Calculated properties

Within r2SCAN-D4/SMD//B3LYP-D4, Ge-Ge bond oxidation by aqueous peracetic acid (Ge cluster model Ge(GeH₃)(OH)F-GeH₃) (1 M etchant, +3 explicit H2O, multi-step oxidation) (remark: this method missed its lab check; B3LYP-D4 and ωB97M-V disagree, so the saddle may be misplaced; ωB97M-V's barriers for Ge and SiGe are far above those from measured etch rates) is found to have a Gibbs energy of activation at 25 °C taken as the largest increase from the reactants or any preceding minimum of 48.8 kJ/mol and a per-bond log10 TST rate (rate in s⁻¹) for 1 M etchant at T = 25 °C of 4.2.
aqueous oxidation of an edge SiHF-Si linkage in an H-terminated 10-atom Si cluster that represents the (100) surface, by H₂O₂ in the presence of NH₃ (extra explicit H2O: 3, etchant: 1 M and preassociated, oxidation: multistep) was studied in PBE0-D3(BJ)/SMD//B3LYP-D4 (remark: this method missed its lab check), where its Gibbs energy of activation at 25 °C taken as the largest increase from the reactants or any preceding minimum equals 31.2 kJ/mol and its base-10 logarithm of the per-bond Eyring rate in s⁻¹ at 25 °C and a pre-associated etchant concentration of 1 mol L⁻¹ equals 7.3.
the aqueous cleavage of the Si-F bond of Si(OH)3-F by OH⁻ (4 further explicit waters, etchant at 1 mol/L, associative path) was studied in ωB97M-V/C-PCM//B3LYP-D4 (remark: this method missed its lab check), where its Gibbs energy of activation at 25 °C taken as the largest increase from the reactants or any preceding minimum equals 40.6 kJ/mol and its per-bond log10 TST rate (rate in s⁻¹) for 1 M etchant at T = 25 °C equals 5.7.
the aqueous cleavage of the Si-H bond of Si(OH)-H on an edge of a ten-atom cage cut from silicon and capped with H, as on a (100) face (a cluster model of silicon) by water (helped by NH3) (3 additional explicit H₂O, etchant at 1 mol L⁻¹, associative reaction path) was studied in PBE0-D3(BJ)/SMD//B3LYP-D4 (remark: this method missed its lab check; rough, as its top isn't a saddle), where its Gibbs energy of activation at 25 °C taken as the largest increase from the reactants or any preceding minimum equals 71.3 kJ/mol and its per-bond log10 TST rate (rate in s⁻¹) for 1 M etchant at T = 25 °C equals 0.3.
Within ωB97M-V/SMD//B3LYP-D4, the breaking of the Al-O bond in a cluster model of Al₂O₃, Al(OH)₂(H₂O)-OAl(OH)₂(H₂O), on reaction with H₂PO₄⁻ in the aqueous phase (3 added explicit waters, c(etchant) = 1 mol/L, via initial addition of the new group to the metal) (remark: this method missed its lab check; the metal has fewer neighbors than in many solids, so may react far more easily than its film; the metal may hold too few waters; ωB97M-V's barriers on metals are below measured ones; forms with a further bridge, which can be much lower, were left out) is found to have a Gibbs energy of activation at 25 °C taken as the largest increase from the reactants or any preceding minimum of 33.6 kJ/mol and a per-bond log10 TST rate (rate in s⁻¹) for 1 M etchant at T = 25 °C of 6.9.
Within r2SCAN-D4/SMD//B3LYP-D4, aqueous-phase scission of the germanium–oxygen bond in Ge(SiH₃)₃-OH (a molecular model for SiGe) by the F⁻ ion (3 additional explicit H₂O, etchant at 1 mol L⁻¹, alternative pathway (associative) rather than the lowest found) (remark: this method missed its lab check; rough, as a constrained structure stands in for a saddle) is found to have a Gibbs energy of activation at 25 °C taken as the largest increase from the reactants or any preceding minimum of 74.7 kJ/mol.
Within r2SCAN-D4/SMD//B3LYP-D4, Si–Si bond cleavage by water in the Si cluster model SiH(SiH₃)₂-SiH₃ in the aqueous phase (neat H₂O, 6 added explicit H₂O, associative route other than the lowest-lying one located) (remark: this method missed its lab check) is found to have a Gibbs energy of activation at 25 °C taken as the largest increase from the reactants or any preceding minimum of 131.1 kJ/mol.
Si-Si bond cleavage in SiF₃-SiH₂SiH₃ (a cluster model of silicon) by HF₂⁻ in aqueous solution (3 additional explicit H₂O, etchant at 1 mol L⁻¹, associative reaction path) was studied in DLPNO-CCSD(T)/CBS//B3LYP-D4 plus ωB97M-V/SMD solvation (remark: this method missed its lab check), where its Gibbs energy of activation at 25 °C taken as the largest increase from the reactants or any preceding minimum equals 59.1 kJ/mol and its per-bond log10 TST rate (rate in s⁻¹) for 1 M etchant at T = 25 °C equals 2.4.